Relaxed structures from a DFT study of F at the Σ5 (210)[001] symmetric tilt grain boundary in bcc W

They can include metastable forms and reference structures, such as a clean host or a free molecule. Learned potentials proposed many of the starting structures, and made any amorphous part.

A periodic cell (FW145), relaxed in r2SCAN with the first 21 atoms held:
146
Lattice="12.676 0 0 0 7.0861 0 0 0 26.4684" pbc="T T T"
W 3.169 1.642 0
W 10.769 1.749 0.143
W 0.669 1.755 0.319
W 5.544 4.136 1.034
W 2.366 4.169 1.057
W 8.754 4.179 1.052
W 11.907 4.211 1.064
W 7.132 6.47 1.429
W 4.016 6.428 1.463
W 10.299 6.393 1.517
W 0.834 6.362 1.565
W 5.504 6.362 24.903
W 2.322 6.428 25.006
W 8.715 6.393 24.951
W 11.882 6.47 25.039
W 0.794 4.136 25.435
W 3.972 4.169 25.412
W 7.107 4.211 25.404
W 10.26 4.179 25.416
W 5.669 1.755 26.15
W 8.245 1.749 26.325
W 5.568 1.447 2.296
W 8.793 1.42 2.394
W 2.388 1.4 2.485
W 11.909 1.386 2.522
W 0.807 3.536 3.138
W 10.345 3.549 3.118
W 3.971 3.551 3.103
W 7.164 3.552 3.092
W 5.577 5.707 3.701
W 8.745 5.7 3.737
W 2.405 5.687 3.763
W 11.913 5.684 3.782
W 0.821 0.702 4.528
W 3.999 0.71 4.482
W 7.157 0.712 4.453
W 10.324 0.707 4.51
W 2.403 2.847 5.239
W 5.575 2.849 5.181
W 8.746 2.848 5.202
W 11.915 2.846 5.258
W 0.824 4.98 5.914
W 3.992 4.976 5.879
W 7.161 4.982 5.864
W 10.33 4.976 5.894
W 2.411 0.005 6.624
W 5.577 0.018 6.569
W 8.747 0.014 6.594
W 11.919 0.004 6.646
W 3.991 2.131 7.331
W 7.162 2.135 7.298
W 10.332 2.127 7.347
W 0.823 2.131 7.353
W 2.415 4.269 8.022
W 5.579 4.266 7.968
W 8.75 4.26 7.983
W 11.915 4.258 8.035
W 3.984 6.398 8.721
W 7.158 6.407 8.689
W 10.342 6.397 8.739
W 0.827 6.401 8.782
W 5.587 1.423 9.431
W 2.42 1.424 9.473
W 8.746 1.416 9.455
W 11.923 1.389 9.536
W 0.822 3.566 10.13
W 4.008 3.572 10.105
W 7.155 3.568 10.081
W 10.316 3.556 10.13
W 5.587 5.716 10.722
W 8.732 5.704 10.722
W 2.487 5.676 10.838
W 11.809 5.667 10.895
W 4.048 0.708 11.645
W 7.175 0.733 11.647
W 10.358 0.682 11.721
W 2.397 2.949 12.149
W 5.583 2.876 12.15
W 8.709 2.917 12.169
W 11.908 2.909 12.182
F 1.932 7.045 12.457
W 7.103 5.344 12.894
W 4.592 5.279 13.158
W 9.608 5.42 13.193
W 2.061 5.159 13.518
W 12.081 5.186 13.513
W 0.777 2.827 14.327
W 3.895 2.824 14.277
W 7.122 2.946 14.259
W 10.32 2.87 14.278
W 5.539 0.598 14.651
W 8.643 0.624 14.684
W 11.81 0.677 14.84
W 2.347 0.704 14.946
W 7.093 5.623 15.518
W 3.886 5.665 15.662
W 10.288 5.666 15.703
W 0.745 5.718 15.763
W 5.499 3.524 16.313
W 8.699 3.522 16.327
W 11.868 3.541 16.377
W 2.33 3.551 16.371
W 7.094 1.37 16.932
W 3.92 1.385 16.997
W 10.271 1.387 17.001
W 0.761 1.406 17.053
W 5.517 6.369 17.698
W 8.678 6.372 17.711
W 2.345 6.369 17.783
W 11.849 6.376 17.781
W 7.1 4.235 18.413
W 0.759 4.239 18.506
W 3.932 4.237 18.453
W 10.265 4.238 18.471
W 5.522 2.11 19.111
W 8.682 2.112 19.117
W 2.348 2.112 19.155
W 11.847 2.113 19.161
W 3.935 7.076 19.849
W 7.103 7.073 19.814
W 0.757 7.084 19.901
W 10.266 7.081 19.867
W 2.348 4.959 20.597
W 5.52 4.96 20.553
W 8.685 4.962 20.566
W 11.853 4.963 20.605
W 3.937 2.831 21.237
W 7.103 2.833 21.206
W 0.76 2.836 21.294
W 10.266 2.832 21.262
W 5.522 0.69 21.939
W 2.34 0.696 21.992
W 8.691 0.695 21.957
W 11.854 0.702 22.015
W 3.938 5.678 22.705
W 7.106 5.672 22.683
W 10.271 5.689 22.728
W 0.762 5.7 22.768
W 5.535 3.528 23.332
W 8.672 3.54 23.347
W 2.367 3.542 23.369
W 11.85 3.546 23.379
W 7.106 1.377 23.948
W 3.951 1.395 23.985
W 10.222 1.413 24.075
W 0.772 1.442 24.175

A periodic cell (FW145), relaxed in r2SCAN with the first 21 atoms held:
146
Lattice="12.676 0 0 0 7.0861 0 0 0 26.4684" pbc="T T T"
W 3.169 1.642 0
W 10.769 1.749 0.143
W 0.669 1.755 0.319
W 5.544 4.136 1.034
W 2.366 4.169 1.057
W 8.754 4.179 1.052
W 11.907 4.211 1.064
W 7.132 6.47 1.429
W 4.016 6.428 1.463
W 10.299 6.393 1.517
W 0.834 6.362 1.565
W 5.504 6.362 24.903
W 2.322 6.428 25.006
W 8.715 6.393 24.951
W 11.882 6.47 25.039
W 0.794 4.136 25.435
W 3.972 4.169 25.412
W 7.107 4.211 25.404
W 10.26 4.179 25.416
W 5.669 1.755 26.15
W 8.245 1.749 26.325
W 5.58 1.452 2.299
W 8.798 1.424 2.401
W 2.401 1.407 2.488
W 11.916 1.39 2.526
W 0.818 3.543 3.14
W 3.988 3.559 3.114
W 7.176 3.562 3.105
W 10.352 3.554 3.127
W 5.598 5.717 3.716
W 2.426 5.696 3.768
W 8.758 5.707 3.751
W 11.924 5.691 3.785
W 0.841 0.711 4.532
W 4.025 0.717 4.491
W 7.179 0.721 4.473
W 10.335 0.714 4.52
W 2.434 2.858 5.24
W 5.604 2.859 5.205
W 8.767 2.859 5.227
W 11.932 2.858 5.259
W 0.851 4.989 5.915
W 4.028 4.992 5.896
W 7.189 4.991 5.894
W 10.351 4.987 5.91
W 2.45 0.024 6.627
W 5.621 0.027 6.608
W 8.77 0.021 6.634
W 11.939 0.019 6.643
W 4.035 2.146 7.341
W 7.196 2.14 7.342
W 0.858 2.143 7.356
W 10.36 2.139 7.359
W 2.458 4.281 8.015
W 5.625 4.282 8.018
W 8.789 4.273 8.037
W 11.955 4.276 8.035
W 4.051 6.423 8.744
W 0.867 6.417 8.751
W 7.202 6.406 8.768
W 10.364 6.407 8.767
W 2.456 1.447 9.476
W 5.628 1.431 9.485
W 8.79 1.41 9.518
W 11.953 1.425 9.491
W 0.883 3.584 10.132
W 4.041 3.6 10.125
W 7.225 3.567 10.113
W 10.391 3.566 10.141
W 2.475 5.741 10.777
W 5.689 5.733 10.843
W 12.001 5.717 10.829
W 8.849 5.687 10.934
W 0.851 0.735 11.725
W 7.229 0.735 11.731
W 4.053 0.764 11.7
W 10.365 0.682 11.781
W 2.429 2.924 12.19
W 5.615 2.896 12.179
W 11.959 2.918 12.184
W 8.752 2.96 12.199
F 5.981 5.019 12.865
W 3.88 5.353 12.945
W 1.16 5.365 13.087
W 11.177 5.317 13.278
W 8.544 5.275 13.531
W 7.115 2.814 14.313
W 0.749 2.934 14.29
W 3.931 2.874 14.293
W 10.248 2.864 14.3
W 2.332 0.611 14.657
W 5.444 0.65 14.708
W 11.849 0.675 14.724
W 8.643 0.702 14.761
W 3.849 5.62 15.534
W 0.642 5.654 15.61
W 6.989 5.673 15.646
W 10.184 5.679 15.669
W 5.475 3.512 16.331
W 2.293 3.503 16.35
W 8.636 3.539 16.355
W 11.794 3.526 16.351
W 3.881 1.348 16.951
W 0.719 1.369 16.971
W 7.054 1.383 16.987
W 10.232 1.385 16.998
W 2.301 6.356 17.697
W 5.466 6.356 17.693
W 8.634 6.37 17.709
W 11.814 6.366 17.728
W 0.718 4.228 18.449
W 3.883 4.223 18.427
W 7.054 4.228 18.443
W 10.229 4.235 18.457
W 2.306 2.095 19.123
W 5.474 2.092 19.111
W 8.654 2.098 19.127
W 11.823 2.103 19.128
W 3.886 7.063 19.823
W 7.065 7.065 19.826
W 0.729 7.071 19.853
W 10.249 7.072 19.855
W 5.484 4.952 20.548
W 2.315 4.953 20.568
W 8.662 4.959 20.56
W 11.832 4.954 20.581
W 3.902 2.824 21.221
W 7.076 2.824 21.212
W 0.74 2.827 21.265
W 10.25 2.827 21.252
W 5.492 0.682 21.935
W 2.316 0.689 21.975
W 8.674 0.686 21.955
W 11.84 0.695 21.995
W 0.744 5.696 22.748
W 3.911 5.674 22.695
W 7.086 5.667 22.681
W 10.258 5.684 22.719
W 5.519 3.524 23.328
W 8.661 3.538 23.344
W 2.352 3.54 23.356
W 11.84 3.542 23.37
W 7.096 1.375 23.945
W 3.937 1.393 23.98
W 10.216 1.409 24.069
W 0.761 1.44 24.168

A periodic cell (FW145), relaxed in r2SCAN with the first 21 atoms held:
146
Lattice="12.676 0 0 0 7.0861 0 0 0 26.4684" pbc="T T T"
W 3.169 1.642 0
W 10.769 1.749 0.143
W 0.669 1.755 0.319
W 5.544 4.136 1.034
W 2.366 4.169 1.057
W 8.754 4.179 1.052
W 11.907 4.211 1.064
W 7.132 6.47 1.429
W 4.016 6.428 1.463
W 10.299 6.393 1.517
W 0.834 6.362 1.565
W 5.504 6.362 24.903
W 2.322 6.428 25.006
W 8.715 6.393 24.951
W 11.882 6.47 25.039
W 0.794 4.136 25.435
W 3.972 4.169 25.412
W 7.107 4.211 25.404
W 10.26 4.179 25.416
W 5.669 1.755 26.15
W 8.245 1.749 26.325
W 5.577 1.451 2.3
W 8.796 1.423 2.4
W 2.399 1.405 2.486
W 11.913 1.388 2.524
W 0.814 3.541 3.138
W 3.986 3.558 3.113
W 7.173 3.56 3.104
W 10.348 3.554 3.126
W 5.595 5.716 3.716
W 2.423 5.694 3.765
W 8.753 5.706 3.753
W 11.92 5.69 3.784
W 0.836 0.708 4.529
W 4.022 0.716 4.488
W 7.175 0.721 4.475
W 10.33 0.713 4.518
W 2.428 2.854 5.234
W 5.6 2.857 5.203
W 8.761 2.857 5.227
W 11.926 2.855 5.257
W 0.844 4.987 5.909
W 4.023 4.99 5.894
W 7.182 4.988 5.893
W 10.342 4.986 5.91
W 2.444 0.02 6.62
W 5.615 0.024 6.607
W 8.759 0.02 6.636
W 11.93 0.017 6.639
W 0.849 2.14 7.349
W 4.027 2.141 7.333
W 7.188 2.143 7.347
W 10.349 2.138 7.357
W 2.45 4.275 8.007
W 5.617 4.279 8.017
W 8.776 4.272 8.041
W 11.944 4.273 8.027
W 0.857 6.413 8.736
W 4.051 6.417 8.746
W 7.194 6.406 8.77
W 10.356 6.407 8.765
W 2.45 1.436 9.468
W 5.619 1.441 9.479
W 8.776 1.414 9.518
W 11.941 1.421 9.486
W 0.87 3.572 10.121
W 4.027 3.591 10.112
W 7.193 3.584 10.141
W 10.383 3.562 10.138
W 2.447 5.73 10.752
W 11.994 5.711 10.821
W 5.653 5.732 10.861
W 8.851 5.691 10.921
W 0.837 0.711 11.721
W 7.225 0.701 11.724
W 4.047 0.763 11.673
W 10.363 0.69 11.781
W 2.416 2.895 12.177
W 5.583 2.904 12.181
W 11.958 2.916 12.182
W 8.748 2.955 12.196
W 3.858 5.187 12.851
W 1.187 5.339 13.071
W 11.162 5.335 13.267
W 8.515 5.291 13.473
F 5.554 5.893 14.051
W 0.751 2.915 14.289
W 3.971 2.892 14.299
W 7.082 2.874 14.304
W 10.249 2.879 14.291
W 2.336 0.598 14.655
W 8.671 0.696 14.745
W 11.85 0.675 14.721
W 5.498 0.785 14.809
W 3.797 5.591 15.563
W 0.648 5.654 15.592
W 7.047 5.636 15.662
W 10.191 5.68 15.662
W 2.305 3.51 16.346
W 11.802 3.526 16.347
W 5.479 3.512 16.379
W 8.643 3.544 16.353
W 0.726 1.366 16.971
W 3.894 1.351 16.954
W 7.066 1.381 16.985
W 10.242 1.387 16.994
W 5.478 6.349 17.699
W 2.309 6.354 17.692
W 8.655 6.375 17.719
W 11.826 6.37 17.725
W 0.724 4.23 18.447
W 3.889 4.226 18.44
W 7.07 4.233 18.455
W 10.242 4.238 18.456
W 2.31 2.095 19.123
W 5.485 2.093 19.123
W 8.667 2.104 19.129
W 11.832 2.104 19.128
W 3.894 7.064 19.822
W 7.077 7.07 19.831
W 0.736 7.073 19.855
W 10.26 7.076 19.855
W 2.319 4.955 20.571
W 5.492 4.955 20.553
W 8.673 4.96 20.566
W 11.84 4.958 20.581
W 3.908 2.825 21.225
W 7.084 2.827 21.216
W 0.745 2.829 21.264
W 10.256 2.829 21.252
W 5.498 0.682 21.938
W 2.322 0.69 21.975
W 8.681 0.688 21.957
W 11.846 0.698 21.996
W 0.75 5.696 22.748
W 3.916 5.675 22.695
W 7.092 5.669 22.683
W 10.264 5.685 22.719
W 5.522 3.525 23.329
W 8.665 3.538 23.347
W 2.356 3.541 23.357
W 11.844 3.544 23.372
W 7.099 1.376 23.945
W 3.939 1.393 23.981
W 10.22 1.409 24.071
W 0.765 1.44 24.168

A periodic cell (W146), relaxed in r2SCAN with the first 21 atoms held:
146
Lattice="12.676 0 0 0 7.0861 0 0 0 26.4684" pbc="T T T"
W 3.169 1.642 0
W 10.769 1.749 0.143
W 0.669 1.755 0.319
W 5.544 4.136 1.034
W 2.366 4.169 1.057
W 8.754 4.179 1.052
W 11.907 4.211 1.064
W 7.132 6.47 1.429
W 4.016 6.428 1.463
W 10.299 6.393 1.517
W 0.834 6.362 1.565
W 5.504 6.362 24.903
W 2.322 6.428 25.006
W 8.715 6.393 24.951
W 11.882 6.47 25.039
W 0.794 4.136 25.435
W 3.972 4.169 25.412
W 7.107 4.211 25.404
W 10.26 4.179 25.416
W 5.669 1.755 26.15
W 8.245 1.749 26.325
W 5.564 1.446 2.299
W 8.784 1.418 2.396
W 2.39 1.398 2.485
W 11.905 1.383 2.52
W 0.804 3.533 3.134
W 3.973 3.548 3.109
W 10.335 3.547 3.12
W 7.159 3.551 3.1
W 5.575 5.705 3.716
W 8.73 5.697 3.746
W 2.407 5.684 3.764
W 11.904 5.681 3.776
W 0.818 0.696 4.523
W 4.002 0.704 4.49
W 7.149 0.71 4.471
W 10.308 0.701 4.507
W 2.407 2.839 5.232
W 5.573 2.843 5.204
W 8.731 2.842 5.217
W 11.902 2.842 5.244
W 0.819 4.972 5.901
W 3.995 4.971 5.891
W 7.148 4.971 5.888
W 10.312 4.972 5.897
W 2.418 0.003 6.617
W 5.577 0.004 6.615
W 8.718 0.004 6.619
W 11.897 0.004 6.62
W 0.817 2.121 7.338
W 3.993 2.123 7.342
W 7.148 2.123 7.344
W 10.31 2.121 7.342
W 2.407 4.254 8.002
W 5.571 4.25 8.025
W 8.73 4.253 8.018
W 11.902 4.252 7.997
W 0.817 6.397 8.717
W 4.001 6.39 8.742
W 10.307 6.393 8.732
W 7.148 6.383 8.759
W 2.404 1.408 9.472
W 5.572 1.389 9.51
W 8.728 1.397 9.492
W 11.9 1.413 9.466
W 3.969 3.545 10.123
W 7.154 3.543 10.129
W 10.334 3.547 10.117
W 0.803 3.558 10.106
W 2.388 5.697 10.748
W 11.903 5.71 10.724
W 8.781 5.674 10.845
W 5.553 5.65 10.919
W 0.827 0.73 11.688
W 10.289 0.702 11.73
W 7.13 0.622 11.795
W 4.015 0.673 11.764
W 2.366 2.923 12.181
W 8.747 2.927 12.182
W 11.906 2.889 12.177
W 5.543 2.952 12.193
W 0.698 5.339 12.923
W 10.805 5.362 13.113
W 3.205 5.449 13.218
W 8.289 5.358 13.395
W 5.705 5.345 13.528
W 3.975 2.928 14.287
W 7.113 2.889 14.291
W 10.263 2.921 14.288
W 0.791 2.953 14.275
W 11.888 0.631 14.676
W 2.324 0.663 14.699
W 8.722 0.706 14.747
W 5.505 0.729 14.774
W 0.776 5.646 15.536
W 10.237 5.679 15.644
W 3.955 5.694 15.707
W 7.112 5.711 15.752
W 2.367 3.545 16.344
W 11.857 3.543 16.339
W 8.681 3.549 16.353
W 5.538 3.559 16.362
W 0.766 1.387 16.953
W 3.933 1.408 16.992
W 7.111 1.414 17.003
W 10.286 1.399 16.983
W 2.339 6.389 17.722
W 5.52 6.397 17.75
W 8.707 6.394 17.741
W 11.868 6.385 17.711
W 0.768 4.25 18.441
W 3.933 4.254 18.462
W 7.112 4.252 18.474
W 10.284 4.252 18.454
W 2.345 2.123 19.125
W 5.519 2.121 19.13
W 8.702 2.122 19.128
W 11.867 2.123 19.125
W 3.919 0.004 19.848
W 7.116 0.004 19.849
W 0.763 0.004 19.852
W 10.297 0.004 19.853
W 2.344 4.971 20.577
W 5.52 4.972 20.567
W 8.703 4.973 20.573
W 11.867 4.971 20.581
W 3.93 2.84 21.235
W 7.11 2.842 21.226
W 0.766 2.843 21.264
W 10.283 2.841 21.252
W 5.519 0.697 21.946
W 2.335 0.704 21.979
W 8.705 0.701 21.961
W 11.866 0.71 21.997
W 3.931 5.685 22.703
W 7.112 5.68 22.693
W 10.285 5.697 22.723
W 0.764 5.705 22.752
W 5.535 3.534 23.335
W 8.679 3.546 23.348
W 2.365 3.548 23.36
W 11.856 3.551 23.368
W 7.11 1.383 23.949
W 3.948 1.399 23.984
W 10.231 1.417 24.073
W 0.774 1.446 24.17

A periodic cell (FW145), relaxed in r2SCAN with the first 21 atoms held:
146
Lattice="12.676 0 0 0 7.0861 0 0 0 26.4684" pbc="T T T"
W 3.169 1.642 0
W 10.769 1.749 0.143
W 0.669 1.755 0.319
W 5.544 4.136 1.034
W 2.366 4.169 1.057
W 8.754 4.179 1.052
W 11.907 4.211 1.064
W 7.132 6.47 1.429
W 4.016 6.428 1.463
W 10.299 6.393 1.517
W 0.834 6.362 1.565
W 5.504 6.362 24.903
W 2.322 6.428 25.006
W 8.715 6.393 24.951
W 11.882 6.47 25.039
W 0.794 4.136 25.435
W 3.972 4.169 25.412
W 7.107 4.211 25.404
W 10.26 4.179 25.416
W 5.669 1.755 26.15
W 8.245 1.749 26.325
W 5.581 1.446 2.299
W 8.801 1.416 2.401
W 2.403 1.399 2.488
W 11.918 1.381 2.525
W 0.82 3.532 3.139
W 3.99 3.549 3.111
W 10.355 3.545 3.126
W 7.179 3.551 3.101
W 5.601 5.705 3.715
W 2.429 5.684 3.768
W 8.764 5.694 3.752
W 11.93 5.678 3.79
W 0.844 0.695 4.533
W 4.028 0.702 4.487
W 7.185 0.707 4.47
W 10.342 0.698 4.519
W 2.436 2.841 5.239
W 5.609 2.841 5.197
W 8.774 2.841 5.225
W 11.938 2.84 5.263
W 0.856 4.969 5.916
W 4.03 4.973 5.893
W 7.195 4.971 5.888
W 10.358 4.969 5.913
W 2.453 0.001 6.625
W 5.625 0.003 6.6
W 8.779 0 6.635
W 11.947 7.083 6.652
W 4.039 2.119 7.332
W 7.204 2.119 7.336
W 0.864 2.118 7.358
W 10.368 2.115 7.357
W 8.796 4.246 8.036
W 2.465 4.255 8.02
W 5.632 4.253 8
W 11.965 4.25 8.043
W 4.059 6.391 8.746
W 7.214 6.378 8.75
W 0.878 6.387 8.757
W 10.377 6.379 8.777
W 2.466 1.405 9.475
W 5.633 1.413 9.458
W 8.794 1.383 9.518
W 11.963 1.392 9.505
W 0.896 3.546 10.13
W 10.393 3.534 10.134
W 4.056 3.564 10.114
W 7.209 3.555 10.119
W 2.511 5.698 10.815
W 5.693 5.698 10.8
W 8.865 5.664 10.925
W 12.042 5.679 10.865
W 4.034 0.723 11.662
W 7.25 0.699 11.673
W 10.372 0.644 11.807
W 0.842 0.68 11.751
W 5.603 2.847 12.159
W 2.442 2.872 12.171
W 8.735 2.946 12.193
W 11.953 2.922 12.179
W 4.141 5.224 12.949
W 1.422 5.314 13.172
W 11.372 5.339 13.352
W 8.683 5.261 13.527
F 6.087 6.03 13.62
W 7.095 2.848 14.286
W 0.719 2.91 14.291
W 3.923 2.944 14.275
W 10.251 2.882 14.289
W 2.302 0.666 14.692
W 11.833 0.7 14.74
W 5.466 0.724 14.751
W 8.667 0.729 14.789
W 0.643 5.692 15.631
W 3.739 5.663 15.58
W 7.006 5.67 15.624
W 10.194 5.703 15.69
W 2.269 3.534 16.339
W 5.453 3.552 16.328
W 8.633 3.571 16.347
W 11.788 3.555 16.349
W 3.872 1.391 16.95
W 0.71 1.399 16.993
W 7.042 1.406 16.972
W 10.224 1.415 17.003
W 2.293 6.383 17.709
W 5.462 6.379 17.678
W 8.632 6.396 17.715
W 11.807 6.392 17.737
W 3.875 4.248 18.427
W 7.048 4.258 18.429
W 0.71 4.254 18.458
W 10.222 4.256 18.463
W 2.298 2.118 19.123
W 5.469 2.117 19.106
W 8.645 2.124 19.123
W 11.814 2.125 19.134
W 7.057 0.001 19.819
W 3.884 7.085 19.82
W 0.722 0.006 19.866
W 10.241 0.007 19.858
W 5.479 4.97 20.546
W 2.31 4.971 20.571
W 8.655 4.976 20.56
W 11.826 4.972 20.586
W 3.899 2.84 21.222
W 7.069 2.841 21.206
W 0.735 2.844 21.27
W 10.243 2.842 21.254
W 5.489 0.696 21.932
W 2.314 0.703 21.977
W 8.669 0.701 21.953
W 11.835 0.709 21.998
W 3.909 5.685 22.695
W 7.082 5.679 22.68
W 10.253 5.694 22.72
W 0.741 5.707 22.755
W 5.517 3.533 23.326
W 8.658 3.547 23.344
W 2.351 3.55 23.356
W 11.838 3.551 23.371
W 7.094 1.382 23.943
W 3.937 1.4 23.98
W 10.213 1.415 24.07
W 0.76 1.446 24.17

A periodic cell (FW145), relaxed in r2SCAN with the first 21 atoms held:
146
Lattice="12.676 0 0 0 7.0861 0 0 0 26.4684" pbc="T T T"
W 3.169 1.642 0
W 10.769 1.749 0.143
W 0.669 1.755 0.319
W 5.544 4.136 1.034
W 2.366 4.169 1.057
W 8.754 4.179 1.052
W 11.907 4.211 1.064
W 7.132 6.47 1.429
W 4.016 6.428 1.463
W 10.299 6.393 1.517
W 0.834 6.362 1.565
W 5.504 6.362 24.903
W 2.322 6.428 25.006
W 8.715 6.393 24.951
W 11.882 6.47 25.039
W 0.794 4.136 25.435
W 3.972 4.169 25.412
W 7.107 4.211 25.404
W 10.26 4.179 25.416
W 5.669 1.755 26.15
W 8.245 1.749 26.325
W 5.582 1.437 2.3
W 8.802 1.407 2.401
W 2.405 1.39 2.488
W 11.921 1.372 2.525
W 0.824 3.52 3.138
W 3.992 3.537 3.11
W 7.181 3.539 3.099
W 10.358 3.532 3.124
W 5.605 5.689 3.717
W 2.433 5.669 3.771
W 8.768 5.679 3.753
W 11.935 5.663 3.791
W 0.85 0.676 4.534
W 4.031 0.683 4.489
W 7.188 0.687 4.47
W 10.348 0.678 4.517
W 2.443 2.82 5.242
W 5.613 2.817 5.198
W 8.78 2.817 5.223
W 11.946 2.818 5.264
W 0.863 4.945 5.918
W 4.035 4.947 5.897
W 7.2 4.945 5.889
W 10.366 4.945 5.91
W 2.458 7.061 6.631
W 5.629 7.061 6.603
W 8.786 7.057 6.632
W 11.956 7.057 6.654
W 4.047 2.087 7.338
W 7.211 2.083 7.333
W 0.873 2.088 7.359
W 10.378 2.083 7.351
W 2.473 4.222 8.029
W 5.639 4.217 7.998
W 8.806 4.212 8.024
W 11.976 4.218 8.045
W 4.059 6.355 8.75
W 7.224 6.34 8.758
W 10.391 6.346 8.773
W 0.888 6.355 8.766
W 8.808 1.348 9.514
W 2.472 1.361 9.491
W 5.639 1.351 9.469
W 11.974 1.355 9.515
W 0.903 3.509 10.129
W 4.07 3.518 10.115
W 7.224 3.502 10.106
W 10.401 3.492 10.122
W 2.547 5.649 10.847
W 5.706 5.609 10.782
W 8.935 5.618 10.889
W 12.064 5.642 10.881
W 3.988 0.681 11.699
W 7.231 0.682 11.703
W 0.827 0.646 11.781
W 10.37 0.616 11.812
W 5.6 2.755 12.153
W 2.437 2.861 12.174
W 8.716 2.937 12.187
W 11.933 2.924 12.183
F 6.494 5.96 12.796
W 4.354 5.113 13.022
W 1.598 5.331 13.25
W 11.47 5.356 13.384
W 8.679 5.285 13.528
W 0.693 2.93 14.294
W 3.857 2.907 14.294
W 7.069 2.936 14.281
W 10.232 2.921 14.286
W 2.259 0.714 14.72
W 5.416 0.732 14.764
W 11.803 0.735 14.756
W 8.623 0.769 14.788
W 3.779 5.724 15.526
W 0.64 5.731 15.646
W 6.998 5.739 15.627
W 10.183 5.744 15.674
W 2.253 3.586 16.336
W 5.443 3.608 16.307
W 8.622 3.606 16.342
W 11.776 3.596 16.348
W 0.7 1.44 16.999
W 3.868 1.425 16.96
W 7.033 1.46 16.973
W 10.21 1.451 16.999
W 2.29 6.421 17.704
W 5.454 6.419 17.686
W 8.617 6.429 17.707
W 11.795 6.424 17.736
W 3.866 4.288 18.416
W 7.038 4.289 18.427
W 0.701 4.289 18.462
W 10.211 4.291 18.459
W 2.292 2.153 19.119
W 5.462 2.154 19.1
W 8.638 2.152 19.121
W 11.806 2.156 19.133
W 3.877 0.027 19.823
W 7.051 0.029 19.817
W 0.715 0.035 19.865
W 10.233 0.033 19.857
W 5.473 4.996 20.546
W 2.306 4.997 20.567
W 8.649 5.001 20.559
W 11.82 4.997 20.584
W 3.895 2.865 21.219
W 7.066 2.864 21.206
W 0.731 2.866 21.269
W 10.239 2.865 21.252
W 5.486 0.718 21.929
W 2.31 0.724 21.974
W 8.665 0.72 21.953
W 11.831 0.727 21.997
W 3.906 5.701 22.696
W 7.078 5.695 22.681
W 10.25 5.71 22.722
W 0.738 5.722 22.755
W 5.514 3.545 23.325
W 8.655 3.56 23.341
W 2.348 3.563 23.353
W 11.835 3.564 23.367
W 7.091 1.393 23.943
W 3.933 1.41 23.979
W 10.209 1.425 24.067
W 0.756 1.454 24.171
